Computed values

Calculations on a (110)-cut slab of RuPtP (about 8 Å thick, with Ni for the outermost Pt) with vdW-DF-cx yield an electron work function of 4.82 eV.
With r2SCAN+SOC, we obtain for Ta4W3Mo4(110) surface (space group C2/m, #12) (13.3 Å film) an electron work function of 4.54 eV.
Calculations on PtIn4(101) surface (space group P4/nbm, #125) (6.4 Å film) with v2-sregTM yield an electron work function of 4.17 eV.
With r²SCAN, we obtain for a (010)-cut slab of Mg3In2Ga (about 14 Å thick ({110} on the underlying tetragonal axes), with Al for the outermost Ga) an electron work function of 3.90 eV.
With TM, we obtain for NbIr8(100) surface (space group I4/mmm, #139) (8.2 Å film) an electron work function of 4.82 eV.
Calculations on TiMnRh2(110) surface (space group P4/mmm, #123) (8.7 Å film) with r²SCAN yield an electron work function of 4.55 eV.
With r²SCAN, we obtain for the (11-20) surface of SrLaAg2Ge2 (space group P-3m1) (9.1 Å film) an electron work function of 3.65 eV.
With PBEsol, we obtain for Ti2Ni2CuAl5(100) surface (space group P4/mbm, #127) (13.0 Å film) an electron work function of 4.40 eV.
With r²SCAN, we obtain for a (11-20) film of PdSe2 (about 8 Å thick, with Pt for the outermost Pd) an electron work function of 5.04 eV.
With v2-sregTM, we obtain for HfMnIr2(110) surface (space group Fm-3m, #225) (4.4 Å film) an electron work function of 4.36 eV.
Calculations on TaWMo2C4(11-20) surface (space group P3m1, #156) (7.3 Å film) with r²SCAN yield an electron work function of 4.33 eV.
With HSE12s, we obtain for a (10-10) film of Y3RhGa3Sn2 (about 12 Å thick (on the ordered crystal's own axes), with Si for the outermost Sn) an electron work function of 3.15 eV.
With r²SCAN, we obtain for Ti8N3O2(110) surface (space group C2/m, #12) (15.1 Å film) an electron work function of 3.57 eV.
With rMS-RPBEl, we obtain for Au4Ag(110) surface (space group C2/m, #12) (3.4 Å film) (remark: doubtful) an electron work function of 4.87 eV.
With HSE06, we obtain for Sc3Sb2Te(010) surface (space group C2/m, #12) (12.3 Å film) (remark: doubtful) an electron work function of 3.91 eV.
Calculations on a (110)-cut slab of Ru3PtGeSi3 (about 11 Å thick, with Ga for the outermost Si) with r²SCAN yield an electron work function of 4.75 eV.